Crystal & Space group & Case & Functional & Remark & ¹⁷⁷Hf HFC principal value Aii (lowest in magnitude) [MHz] & Principal component of A(¹⁷⁷Hf) with the second-largest magnitude [MHz] & Largest-magnitude principal value of the ¹⁷⁷Hf hyperfine tensor [MHz] \\
\hline
HfO2 & Pca21 & Si on Hf's site next to interstitial O, charge +1, spin 1/2, about C1 symmetry, nucleus: Hf with 7 O at 2.02 to 2.26 Å, 3.11 Å from the atom with the most spin & HSE06 & the electron may be partly the host's own; the isotropic part lacks core polarization & 11.3 & 11.4 & 25.0 \\